Calculations on the gas-phase dissociative ionization e⁻ + SiH2(OtBu) → SiH2 + OtBu⁺ (rearranged) + 2 e⁻ with B2GP-PLYP-D3(BJ)//ωB97X-D3(BJ) (remark: not checked against measurements) yield a thermochemical onset at 0 K of 9.70 eV.
Calculations on the gas-phase protolysis MoO2F2 + HCOOH → MoO2(HCOO)F + HF with r2SCAN-D4//ωB97X-D3(BJ) (remark: the same calculation in ωB97M-V missed its lab check on transition metals' reaction enthalpies) yield a ΔH_rxn at 298 K of 18.3 kJ/mol.
Calculations on an O atom (bonded to 1 In and 2 Ga; 2.76 Å from the defect) at an O vacancy holding one H (charge -1; as H on metal; the missing O was bonded to 3 In; nearest metals In at 1.6 Å, In at 2.1 Å, Ga at 3.1 Å, In at 3.5 Å and In at 3.6 Å) in amorphous In-Ga-O with In:Ga = 1:1 with DFT-r2SCAN (remark: such values missed their lab check; a learned potential made the glass; it may ionize in a larger cell; metals trap two of the electrons, and in HSE06 such forms are almost never as stable as charge +1) yield a NQCC C_Q for ¹⁷O of 6.14 MHz and a quadrupole asymmetry parameter η of 0.20.
Calculations on an isolated system of one neutral copper atom and one neutral xenon atom (lowest electronic state found, classical scattering by the repulsive part of the potential, by centre-of-mass energy) with scalar-relativistic LDA (remark: not checked against measurements) yield a momentum transfer cross-section σmt at a collision energy of 100 eV of 4.38 Å², a momentum transfer cross-section σmt at a collision energy of 300 eV of 2.81 Å², a momentum transfer cross-section σmt at a collision energy of 1000 eV of 1.59 Å² and a momentum transfer cross-section σmt at a collision energy of 3000 eV of 0.837 Å².